Task: estimate the ωB97M-V/C-PCM//B3LYP-D4 result for the aqueous reaction HF + C6H15FSi4 (SMILES F[Si]12C[SiH]3C[SiH](C[SiH](C3)C1)C2) → C6H16F2Si4 (SMILES C[SiH]1C[SiH]2C[SiH](C1)C[Si](F)(F)C2) (undissociated molecules at 1 mol/L in pure water, no explicit solvent) (remark: checked against only a few measurements).
Answer: Gibbs free energy of reaction at 25 °C -96.0 kJ/mol

Task: estimate the LC-ωPBE-D3(BJ)/SMD//B3LYP-D4 result for the aqueous-phase reaction between HF and Si(OH)3(OB(OH)2) producing B(OH)3 and SiF(OH)3 (undissociated molecules at 1 mol/L in pure water, no explicit solvent) (remark: ωB97M-V favors borates' fluorination far too much, to judge by measurements; the continuum hydrates HF too weakly).
Answer: Gibbs free energy of reaction at 25 °C -43.7 kJ/mol

Q: What does ωB97M-V/C-PCM//B3LYP-D4 give for the solution-phase reaction HF + SiCl(OSiH3)3 → SiFCl(OSiH3)2 + SiH3(OH) (solvent: water) (undissociated molecules at 1 mol/L in pure water, no explicit solvent) (remark: checked against only a few measurements)?
A: The Gibbs free energy of reaction at 25 °C is -16.5 kJ/mol.

Task: estimate the ωB97M-V/C-PCM//B3LYP-D4 result for the aqueous-phase reaction between HCl and Sn(OH)3(NHSn(OH)3) producing Sn(OH)3(NH2) and SnCl(OH)3 (undissociated molecules at 1 mol/L in pure water, no explicit solvent) (remark: checked against only a few measurements).
Answer: Gibbs free energy of reaction at 25 °C -68.9 kJ/mol

Task: estimate the ωB97M-V/C-PCM//B3LYP-D4 result for the solution-phase reaction Si(CH3)(OSiH3)3 + NH2OH → Si(CH3)(ONH2)(OSiH3)2 + SiH3(OH) (solvent: water) (undissociated molecules at 1 mol/L in pure water, no explicit solvent) (remark: checked against only a few measurements).
Answer: Gibbs free energy of reaction at 25 °C 20.2 kJ/mol

Q: What does ωB97M-V/C-PCM//B3LYP-D4 give for the reaction of [SiH2(OH)(BH3)]⁻ with H2O2 in water to give [SiH2(OH)(OBH3)]⁻ and H2O (undissociated molecules at 1 mol/L in pure water, no explicit solvent) (remark: checked against only a few measurements)?
A: The Gibbs free energy of reaction at 25 °C is -475.6 kJ/mol.

Task: estimate the DLPNO-CCSD(T)/CBS//B3LYP-D4 plus ωB97M-V/SMD solvation result for the solution-phase reaction HCl + GaCl2(NH2)(H2O) → NH3 + GaCl3(H2O) (solvent: water) (undissociated molecules at 1 mol/L in pure water, no explicit solvent) (remark: checked against only a few measurements).
Answer: Gibbs free energy of reaction at 25 °C -5.7 kJ/mol

Task: estimate the LC-ωPBE-D3(BJ)/SMD//B3LYP-D4 result for the solution-phase reaction CH3C(O)OOH + Si(GeH3)3(SiH2OH) → CH3COOH + Si(GeH3)3(OSiH2OH) (solvent: water) (undissociated molecules at 1 mol/L in pure water, no explicit solvent) (remark: checked against only a few measurements).
Answer: Gibbs free energy of reaction at 25 °C -496.0 kJ/mol

Q: What does DLPNO-CCSD(T)/CBS//B3LYP-D4 plus ωB97M-V/SMD solvation give for the solution-phase reaction NH3 + GeH2(GeH3)2 → H2 + GeH(NH2)(GeH3)2 (solvent: water) (undissociated molecules at 1 mol/L in pure water, no explicit solvent) (remark: checked against only a few measurements)?
A: The Gibbs free energy of reaction at 25 °C is 34.3 kJ/mol.

Task: estimate the DLPNO-CCSD(T)/CBS//B3LYP-D4 plus ωB97M-V/SMD solvation result for the solution-phase reaction SiF(NHSiH3)3 + H2O → SiH3(NH2) + SiF(OH)(NHSiH3)2 (solvent: water) (undissociated molecules at 1 mol/L in pure water, no explicit solvent) (remark: checked against only a few measurements).
Answer: Gibbs free energy of reaction at 25 °C -34.3 kJ/mol

Task: estimate the ωB97M-V/SMD//B3LYP-D4 result for the aqueous reaction H3PO4 + Si(OH)3(OSiF2(OSi(OH)3)) → SiF2(OSi(OH)3)(OP(O)(OH)2) + Si(OH)4 (undissociated molecules at 1 mol/L in pure water, no explicit solvent) (remark: checked against only a few measurements).
Answer: Gibbs free energy of reaction at 25 °C 15.6 kJ/mol and electronic reaction energy 21.2 kJ/mol

Q: What does r2SCAN-D4/SMD//B3LYP-D4 give for the aqueous reaction H3PO4 + Zr(OH)3(NHZr(OH)3) → Zr(OH)3(OP(O)(OH)2) + Zr(OH)3(NH2) (undissociated molecules at 1 mol/L in pure water, no explicit solvent) (remark: checked against only a few measurements)?
A: The Gibbs free energy of reaction at 25 °C is -96.7 kJ/mol.